Simulation summary

Crystal; Symmetry; Functional; Energy relative to the Cm ordering with 57% unlike pairs [meV/atom]
AlGaYN3; Cc; DFT (PBE); -2.361